pair of neutral He and B atoms in vacuum, screened-to-unscreened ratio of the internuclear potential, for the lowest state found by scalar-relativistic r²SCAN (remark: not checked against measurements) => φ(r = 1.2 Å) 0.0175, φ(r = 1.3 Å) 0.0148, φ(r = 1.4 Å) 0.0126, φ(r = 1.5 Å) 0.0106, φ(r = 1.6 Å) 0.00880, φ(r = 1.8 Å) 0.00584
rock salt Al0.67Sc0.33N with Ti on 6.25% of the cation sites and compensating vacancies on 2.08% of the cation sites, stress-free, one quasi-random Al28Sc16Ti3N48 cell by r²SCAN+rVV10 => Al effective coordination number 5.8, average length of bonds to Al 2.066 angstrom, Sc effective coordination number 5.9, average length of bonds to Sc 2.166 angstrom, Ti effective coordination number 5.7, average length of bonds to Ti 2.068 angstrom
V_O near the a-HfO2/a-Al2O3 interface, z = 0.3 Å into a-Al2O3 (z = 0 at interface 2), bonding neighbors: 1 Al, 2 Hf by TASK (remark: one site in one model; one charge is only metastable; the glass itself may hold the carrier; the defect moves or rebonds away from this site; not converged with the cell's size; a lower structure may be missing; the same calculation in HSE06 missed its lab check) => trap energy E_T − E_V for the +2/+1 transition, with respect to the a-HfO2 valence band 5.94 eV
polar orthorhombic (Pca21) HfO2 with Te on 3.12% of the cation sites, at zero stress, single quasirandom Hf31TeO64 supercell without domain walls, tensor axes: 1 long axis, 3 along P (P = 0 in fluorite) by r2SCAN meta-GGA (remark: not checked against measurements) => elastic constant C11 379 GPa, elastic constant C22 405 GPa, elastic constant C33 399 GPa, elastic constant C23 130 GPa, elastic constant C13 111 GPa, elastic constant C12 146 GPa
a-SiO2 (4.1 OH/nm²), reaction OH* + Si(OH)(OtBu)3 → C12H27O4Si* + H2O (Si(OH)(OtBu)3 = tris(tert-butoxy)(hydroxy)silane), cell footprint 1.45 nm² by optB88-vdW//r²SCAN+rVV10 (remark: r2SCAN+rVV10 missed its lab check on barriers; one patch of a glass that a learned potential made; the slab has a lower form) => reaction barrier from the adsorbed state 1.53 eV, transition-state energy relative to the separated reactants -0.34 eV
gas-phase dissociative electron attachment e⁻ + GaCl(NEtMe) → Ga(NEtMe) + Cl⁻ by CCSD(T)//ωB97X-D3(BJ) (remark: not checked against measurements) => reaction threshold energy from thermochemistry at 0 K -1.09 eV
process e⁻ + SO(OH) → SO + OH⁻ (dissociative attachment, gas phase) by B2GP-PLYP-D3(BJ)//ωB97X-D3(BJ) (remark: not checked against measurements) => reaction threshold energy from thermochemistry at 0 K 1.04 eV
pair of neutral Sr and Hf atoms in vacuum, lowest electronic state found, unrestricted calculation by scalar-relativistic r²SCAN => N↑ − N↓ at 1.4 Å separation 4, N↑ − N↓ at 1.5 Å separation 4, N↑ − N↓ at 1.6 Å separation 4, N↑ − N↓ at 1.8 Å separation 4, N↑ − N↓ at 2 Å separation 4, N↑ − N↓ at 2.2 Å separation 4
germanium, Cu(Ge) center, lowest-energy configuration for each charge state by HSE06 hybrid DFT (remark: the spin is unsure) => ε(-1/-2) − E_VBM at ΔV/V = -1.5% (hydrostatic) 0.392 eV, ε(-1/-2) − E_VBM at ΔV/V = +1.5% (hydrostatic) 0.357 eV, charge transition level ε(-1/-2) relative to the VBM at -2% biaxial strain in the (001) plane, most favorable defect orientation 0.375 eV, charge transition level ε(-1/-2) relative to the VBM at +2% biaxial strain in the (001) plane, most favorable defect orientation 0.271 eV, Fermi level above E_V at which the stable charge state changes between -1 and -2, for the lowest-energy defect orientation at +1% strain under uniaxial stress along [110] 0.350 eV
gas-phase dissociative ionization e⁻ + SnMe3(CF3) → SnMe3⁺ + CF3 + 2 e⁻ by PBE0-D3(BJ)//ωB97X-D3(BJ) (remark: not checked against measurements) => reaction threshold energy from thermochemistry at 0 K 9.18 eV
aluminum nitride, Cl(i) center, in the energetically most favorable arrangement on its migration route by r2SCAN meta-GGA (remark: not checked against measurements) => defect relaxation volume in charge state +1 at E_F = E_VBM 17.0 Å3, trace of the relaxation volume tensor for q = +1, E_F at the CBM 23.8 Å3
adsorbed CH3CH2I on Mo(110) by rev-vdW-DF2 => ΔE_ZPE,ads -0.02 eV, net QTAIM charge on the adsorbate -0.10 e, change in work function due to adsorption of one adsorbate per 1.12 nm² -0.81 eV, top harmonic vibrational frequency of the adsorbed species 3040 cm-1
MeCHO adsorbed on bare Ru(0001), non-dissociative adsorption, θ = 0.99 nm⁻² by r²SCAN+rVV10 (remark: at best metastable, as a reacted form is lower in r2SCAN+rVV10) => length of the shortest adsorbate-to-surface O-Ru bond 2.14 angstrom, length of the shortest adsorbate-to-surface C-Ru bond 2.18 angstrom, length of the shortest adsorbate-to-surface H-Ru bond 1.81 angstrom, maximum change in C–O bond length upon adsorption 0.145 angstrom, maximum change in C–H bond length upon adsorption 0.100 angstrom, largest change in C-C bond length on adsorption 0.014 angstrom
monoclinic HfO2 (P21/c) with uncompensated O vacancies on 1.56% of O sites, in-plane lattice fixed to that of the (111)-oriented polar phase under +2% biaxial strain, own lowest-energy orientation, Hf32O63 supercell by r2SCAN meta-GGA (remark: not checked against measurements) => one third of the trace of the static dielectric tensor at fixed strain 18.8, clamped static out-of-plane κ for a long axis about 55° and a 2-fold axis about 55° to the film normal, the normal lying in the obtuse angle 19.7, one third of the trace of the optical dielectric tensor 4.85, smallest principal component of the clamped static dielectric tensor 15.4, intermediate principal value of the clamped static dielectric tensor 20.2, largest principal static dielectric constant at fixed strain 20.8
the reaction CH3C(CH)(CH3)NH2* → CH3C(C)(CH3)NH2* + H* on Co(0001) by harmonic transition-state theory on optB88-vdW//rev-vdW-DF2 (remark: the same calculation in rev-vdW-DF2 missed its lab check on barriers) => 200 °C forward rate constant, log10(k/s⁻¹) 10.8, 300 °C forward rate constant, log10(k/s⁻¹) 11.2, 400 °C forward rate constant, log10(k/s⁻¹) 11.5, lg(k_rev/s⁻¹) at 300 °C, site-normalised, unit coverages 8.6
rutile-structured TiO2 with 1 aluminum substituted for titanium and 1 interstitially incorporated hydrogen per 8 formula units, energetically most favorable arrangement found, stress-free (P1), referred to the ideal rutile cell with a ≤ b by DFT-LDA (remark: not checked against measurements; undoped rutile TiO2 comes out much too soft; includes local shifts around the defects) => polar displacement parallel to a averaged over titanium sites 0.029 angstrom, mean polar displacement Δ_Ti along b 0.008 angstrom, mean polar off-centring of titanium along the c axis 0.046 angstrom, polarization estimated from nominal ionic charges 8.9 μC/cm²
the reaction CH2OH* → CH2* + OH* on Ir(111) by harmonic transition-state theory on rev-vdW-DF2 (remark: this method missed its lab check on barriers; further bonds break past the saddle) => 200 °C forward rate constant, log10(k/s⁻¹) 7.2, 300 °C forward rate constant, log10(k/s⁻¹) 8.6, 400 °C forward rate constant, log10(k/s⁻¹) 9.5, lg(k_rev/s⁻¹) at 300 °C, site-normalised, unit coverages 8.5
(11-20)-oriented 180° domain wall in Al0.833Sc0.167N with the wurtzite structure, a-plane (armchair) inversion domain boundary, one random occupation of 240 lattice sites by r²SCAN+rVV10 (remark: not checked against measurements) => areal energy density of the domain wall 260 mJ/m², average domain wall migration barrier per unit area for a one-step advance of a flat wall 249 mJ/m²
clean TiN(100), C atom (in C5H5; bonded to H and 2 C; one of 3 alike) of the adsorbed product of the step RuCp2 → Ru(C5H5)* + C5H5*, adsorbate coverage of 0.86 per nm² by r²SCAN ΔSCF on r²SCAN+rVV10 geometries (remark: not checked against measurements; the product may have lower forms) => C 1s core-level shift (CLS) referenced to C with one H, 2 C and one Ru as neighbors in the free ruthenocene molecule, with the adsorbate-free substrate's work function added -2.87 eV, initial-state part of the C 1s shift (relative to C bonded to H, 2 C and Ru in gaseous RuCp2, after adding the adsorbate-free surface's work function) -0.96 eV, final-state (screening) part of the C 1s shift (relative to C bonded to H, 2 C and Ru in gaseous RuCp2, after adding the adsorbate-free surface's work function) -1.91 eV
amorphous ZrO2, reaction Zr-O + NH3 → Zr-NH2 + H-O of one molecule with one Zr-O bond, at one 2.05 Å bond picked as typical, with the attacked Zr bonded to 7 O, and the leaving O to 3 Zr at angles of 98° and 140° to the bond, before the molecule comes by r²SCAN+rVV10 (remark: a learned potential made the glass) => Bader charge on Zr at the site of attack 2.67 e, QTAIM charge of the leaving O atom -1.34 e
SbF3 + O⁻ channel of DEA to gaseous SbOF3 by CCSD(T)//ωB97X-D3(BJ) (remark: not checked against measurements) => reaction threshold energy from thermochemistry at 0 K 0.73 eV
gas-phase ligand exchange Rh(C2H4)2Cp + Al(CH3)3 → Rh(C2H4)2(CH3) + Al(CH3)2Cp by PW6B95-D3(BJ)//ωB97X-D3(BJ) (remark: not checked against measurements) => 298 K enthalpy of the transition structure for elementary step 1 of 2 on the singlet PES relative to infinitely separated reactants 62.1 kJ mol⁻¹
8-monolayer-thick MoS2 film with AbA BcB CaC AbA BcB CaC AbA BcB stacking order, stacking sequence read from the bottom up, capital letters denote anions by DFT-LDA (remark: not checked against measurements) => E_v vs. top-surface vacuum level -5.535 eV, CB edge position vs. top vacuum level -5.054 eV
NH3-assisted hydrolysis of the In–P bond in the InP cluster model In(OH)2(H2O)-PH2 in aqueous solution, 1 M etchant, 3 extra explicit solvent waters, competing path to the lowest found, bond from metal to incoming group forms first by PBE0-D3(BJ)/SMD//B3LYP-D4 (remark: this method missed its lab check; the metal has fewer neighbors than in many solids, so may react far more easily than its film; the metal may hold too few waters; ωB97M-V's barriers on metals are below measured ones) => Gibbs free energy of activation ΔG‡ at 25 °C for the greatest climb from the reactants or any previously reached minimum 101.3 kJ mol⁻¹